DFT results

Q: What does PBEsol ΔSCF on r2SCAN+rVV10 geometries give for a surface O atom (bonded to Cl of the adsorbate; 1.3 Å above the adsorbate-free surface's top heavy atom) beside reacted ClF3 (split into ClFO (with O from the slab, with no bond to the surface) and 2 × F (on Si)) on dehydrated amorphous SiO$_{2}$ with strained, exposed Si sites and 1.4 free OH/nm² (adsorbate coverage of 0.69 per nm²) (remark: its lab check passed, but had no case like this; one small patch, and a learned potential made the glass; the surface is metastable, as it has a lower form; other products may be lower; less sure, as electrons probably drifted into a level that the hole pulls down)?
A: The core-level O 1s binding energy (from the vacuum level of the adsorbate-free surface, calibrated to one measured line) is 539.76 eV and the core-level O 1s binding-energy shift (relative to the substrate's own line) is 1.58 eV.